Task: estimate the ωB97M-V/SMD//B3LYP-D4 result for the first transition state in the aqueous cleavage of the W-O bond of WO2(OH)-OWO2OH (a cluster model of WO3) by NH2OH (by its O) (3 further explicit waters, etchant at 1 mol/L, a path on which the metal first binds the new group; at this point: W-O forms and H transfer).
Answer: Wiberg bond index (WBI) for the incipient W–O bond 0.14

Task: estimate the ωB97M-V/SMD//B3LYP-D4 result for the second intermediate (Int2) for HF<sub>2</sub>⁻ attack on WO<sub>2</sub>(OH)-OWO<sub>2</sub>OH (a cluster representing WO<sub>3</sub>) leading to W–O bond rupture in water (3 further explicit waters, etchant at 1 mol/L, a path on which the metal first binds the new group; at this point: with the bond whole and a new group other than water on the metal).
Answer: bond order (Wiberg) of the W–O linkage to the departing fragment 0.81